Computed values

Q: What does r²SCAN give for HfZnGa (space group P63/mmc, no. 194)?
A: The interband ε2 (0.5 eV) is 13, the interband ε2 (0.75 eV) is 17, the interband ε2 (1 eV) is 22, the interband ε2 (1.25 eV) is 24, the interband ε2 (1.5 eV) is 24 and the interband ε2 (2 eV) is 19.

Task: estimate the r²SCAN result for Y2NiIr (space group Fm-3m, no. 225).
Answer: unscreened plasma energy of free electrons 5.41 eV, lowest plasmon 10.78 eV, plasmonic quality −ε1/ε2 at 633 nm 0.30, sunlight absorbed by an opaque piece 42 %, daylight through a 10 nm film 43 % and mean interband ε2 from 800 to 2500 nm 29

Task: estimate the r²SCAN result for Li8GeO6 (space group P63cm).
Answer: bulk over shear modulus 1.43, longitudinal sound speed 7.64 km/s, transverse sound speed 4.59 km/s, mean sound speed 5.08 km/s, Debye temperature 721 K and minimum lattice thermal conductivity 2.1 W/(m K)

Task: estimate the r2SCAN+rVV10 result for Pb6O4(BO3)(NO3) (space group Pmmn, no. 59).
Answer: mean Bader basin volume (Pb) 24.7 Å³, mean Bader basin volume (B) 1.8 Å³, mean Bader basin volume (N) 5.6 Å³ and mean Bader basin volume (O) 14.7 Å³

Task: estimate the r²SCAN result for ScPd3Ga (space group Cmcm, no. 63).
Answer: states at the Fermi level per eV per atom of its element (Sc 3d) 0.59, states at the Fermi level per eV per atom of its element (Pd 4d) 0.20, states at the Fermi level per eV per atom of its element (Ga 4s) 0.060 and states at the Fermi level per eV per atom of its element (Ga 4p) 0.52

Task: estimate the r2SCAN+U result for RaLaCuO2(BO3) (space group P4bm, no. 100).
Answer: electrons per atom (filled shells, La 5d) 1.2, band centre from the valence band top (filled shells, La 5d) -2.98 eV, electrons per atom (filled shells, La 4f) 0.2, band centre from the valence band top (filled shells, La 4f) -1.88 eV, electrons per atom (filled shells, Cu 3d) 9.2 and band centre from the valence band top (filled shells, Cu 3d) -3.55 eV

Q: What does HSE give for AgPt2Se3 (space group P-3m1, no. 164)?
A: The theoretical least direct gap is 0.77 eV, the theoretical band gap with spin-orbit coupling is 0.56 eV and the theoretical least direct gap with spin-orbit coupling is 0.79 eV.

Q: What does r²SCAN give for Sr2MgAu2 (space group C2/m, no. 12)?
A: The unscreened plasma energy of free electrons is 3.40 eV, the least unscreened plasma energy over polarisations is 3.25 eV, the lowest plasmon is 4.17 eV, the width of clear window above plasmon is 0.00 eV, the plasmonic quality −ε1/ε2 at 633 nm is 1.0 and the sunlight absorbed by an opaque piece is 31 %.

Q: What does r²SCAN give for Hf4C2N (space group C2/m, no. 12)?
A: The absorption of a small sphere in water (400 to 700 nm) is 16 μm²/μm³ and the absorption of a small sphere in water (700 to 1350 nm) is 7.3 μm²/μm³.

Task: estimate the r²SCAN result for AgScP2O7 (space group C2, no. 5).
Answer: volume 12 Å³/atom

Task: estimate the r2SCAN+U result for KMnSn3O8 (space group Cm).
Answer: electron mass (along b) 0.71 m_e, electron mass (at 21° from the normal to the ab plane) 1.0 m_e and electron mass (at 21° from a) 1.4 m_e

Task: estimate the r²SCAN result for ScRu3Sn2 (space group P-3m1, no. 164).
Answer: absorption of a small sphere in water (400 to 700 nm) 11 μm²/μm³ and absorption of a small sphere in water (700 to 1350 nm) 5.5 μm²/μm³